First-principles data

OFR2 run on Bi2Zr6As (#157) finished: average DOS within approximately ±0.4 eV of the Fermi level = 0.831 states/eV per atom
mBEEF run on La2MgGeO6 (#148), substitutional tin on the magnesium site (Sn_Mg), 1 out of 4 finished: calculated largest energy gap near the Fermi level = 2.526 eV, calculated energy of the lowest unoccupied state relative to the highest occupied state = 1.958 eV
optB86b-vdW run on Cr2Rh3 (I4/mmm), neutral O interstitial, 25-atom cell finished: average DOS within approximately ±0.4 eV of the Fermi level = 0.989 states/eV per atom
DFT-PBEsol run on (110)-oriented La5SiTe4 surface (#87), 14.2 Å thick finished: E_vac − E_F = 3.0 eV